Simulation summary

- Ag1 Ti1 (Pmma), (010) plane strained biaxially by -1.2%: PBEsol+DMFT highest long-lived on-site d-electron moment in the paramagnetic (PM) phase 0.704 Bohr magnetons, largest unscreened (instantaneous) d-shell local moment 1.805 Bohr magnetons, mass enhancement m*/m 1.700
- Ir7 Nb1 (Fm-3m), at the lattice parameters of ZrIr7: PBEsol+DMFT highest long-lived on-site d-electron moment in the paramagnetic (PM) phase 0.058 Bohr magnetons, largest unscreened (instantaneous) d-shell local moment 1.704 Bohr magnetons, mass enhancement m*/m 1.011
- Co4 Cu1 Ni4 Ru1 (P2/m): PBEsol+DMFT highest long-lived on-site d-electron moment in the paramagnetic (PM) phase 0.932 Bohr magnetons, largest unscreened (instantaneous) d-shell local moment 1.662 Bohr magnetons, mass enhancement m*/m 2.258
- Ni2 W1 (Immm): PBEsol+DMFT highest long-lived on-site d-electron moment in the paramagnetic (PM) phase 0.029 Bohr magnetons, largest unscreened (instantaneous) d-shell local moment 1.046 Bohr magnetons, mass enhancement m*/m 1.203
- CuAl2-type Ta2Ni (I4/mcm): PBEsol+DMFT highest long-lived on-site d-electron moment in the paramagnetic (PM) phase 0.044 Bohr magnetons, largest unscreened (instantaneous) d-shell local moment 1.083 Bohr magnetons, mass enhancement m*/m 1.052
- Al1 Ru1 (Pmmn): PBEsol+DMFT highest long-lived on-site d-electron moment in the paramagnetic (PM) phase 0.221 Bohr magnetons, largest unscreened (instantaneous) d-shell local moment 1.504 Bohr magnetons, mass enhancement m*/m 1.274
- Cs1 S2 V1 (C2/c), at the lattice parameters of CsVSe2: PBEsol+DMFT highest long-lived on-site d-electron moment in the paramagnetic (PM) phase 1.333 Bohr magnetons, largest unscreened (instantaneous) d-shell local moment 2.140 Bohr magnetons, mass enhancement m*/m 3.176
- Ga3 Ru1 (P42/mnm): PBEsol+DMFT highest long-lived on-site d-electron moment in the paramagnetic (PM) phase 0.000 Bohr magnetons, largest unscreened (instantaneous) d-shell local moment 1.429 Bohr magnetons
- O3 Pd1 Te1 (P21/m), (001) plane strained biaxially by -1%: PBEsol+DMFT highest long-lived on-site d-electron moment in the paramagnetic (PM) phase 0.025 Bohr magnetons, largest unscreened (instantaneous) d-shell local moment 0.799 Bohr magnetons
- half-Heusler NbIrGe (F-43m), -3% uniaxial strain along [111]: PBEsol+DMFT highest long-lived on-site d-electron moment in the paramagnetic (PM) phase 0.000 Bohr magnetons, largest unscreened (instantaneous) d-shell local moment 1.680 Bohr magnetons
- Al1 Co1 Ir1 Ta1 (R3m): PBEsol+DMFT highest long-lived on-site d-electron moment in the paramagnetic (PM) phase 1.602 Bohr magnetons, largest unscreened (instantaneous) d-shell local moment 1.887 Bohr magnetons
- hexagonal MnCoGe, (10-10) plane strained biaxially by +1.6%: PBEsol+DMFT highest long-lived on-site d-electron moment in the paramagnetic (PM) phase 3.218 Bohr magnetons, largest unscreened (instantaneous) d-shell local moment 3.440 Bohr magnetons
- Ni1 Ru5 Ti1 (P4/mmm): PBEsol+DMFT highest long-lived on-site d-electron moment in the paramagnetic (PM) phase 0.203 Bohr magnetons, largest unscreened (instantaneous) d-shell local moment 1.587 Bohr magnetons, mass enhancement m*/m 1.271
- Co2 Mo2 W1 (I4mm): PBEsol+DMFT highest long-lived on-site d-electron moment in the paramagnetic (PM) phase 0.665 Bohr magnetons, largest unscreened (instantaneous) d-shell local moment 1.771 Bohr magnetons, mass enhancement m*/m 1.885
- Ag3 Al4 Ti1 (P4/mmm): PBEsol+DMFT highest long-lived on-site d-electron moment in the paramagnetic (PM) phase 0.214 Bohr magnetons, largest unscreened (instantaneous) d-shell local moment 1.629 Bohr magnetons, mass enhancement m*/m 1.091
- antiperovskite Mn3CuN (Pm-3m): PBEsol+DMFT (remark: not the ground state) highest long-lived on-site d-electron moment in the paramagnetic (PM) phase 3.336 Bohr magnetons, largest unscreened (instantaneous) d-shell local moment 3.545 Bohr magnetons
- MnGaGe (P4/nmm): PBEsol+DMFT highest long-lived on-site d-electron moment in the paramagnetic (PM) phase 2.412 Bohr magnetons, largest unscreened (instantaneous) d-shell local moment 2.903 Bohr magnetons
- CsCl-type CoSi (Pm-3m), +0.5% uniaxial strain along [001]: PBEsol+DMFT highest long-lived on-site d-electron moment in the paramagnetic (PM) phase 0.261 Bohr magnetons, largest unscreened (instantaneous) d-shell local moment 1.312 Bohr magnetons, mass enhancement m*/m 1.456
- Cs2 F5 O1 V1 (I4mm): PBEsol+DMFT highest long-lived on-site d-electron moment in the paramagnetic (PM) phase 0.000 Bohr magnetons, largest unscreened (instantaneous) d-shell local moment 1.363 Bohr magnetons
- CoIrNi2Cu8 (I4/mmm): PBEsol+DMFT highest long-lived on-site d-electron moment in the paramagnetic (PM) phase 1.220 Bohr magnetons, largest unscreened (instantaneous) d-shell local moment 1.721 Bohr magnetons, mass enhancement m*/m 2.141
- Mo1 N4 V3 (P-6m2): PBEsol+DMFT highest long-lived on-site d-electron moment in the paramagnetic (PM) phase 0.080 Bohr magnetons, largest unscreened (instantaneous) d-shell local moment 1.672 Bohr magnetons, mass enhancement m*/m 1.198
- Fe1 Ge1 N2 (P63/mmc): PBEsol+DMFT highest long-lived on-site d-electron moment in the paramagnetic (PM) phase 1.636 Bohr magnetons, largest unscreened (instantaneous) d-shell local moment 2.241 Bohr magnetons
- C2 Ti1 V2 (R-3m): PBEsol+DMFT highest long-lived on-site d-electron moment in the paramagnetic (PM) phase 0.094 Bohr magnetons, largest unscreened (instantaneous) d-shell local moment 1.744 Bohr magnetons, mass enhancement m*/m 1.177
- Mo1 P1 (Cmcm): PBEsol+DMFT highest long-lived on-site d-electron moment in the paramagnetic (PM) phase 0.083 Bohr magnetons, largest unscreened (instantaneous) d-shell local moment 1.735 Bohr magnetons, mass enhancement m*/m 1.101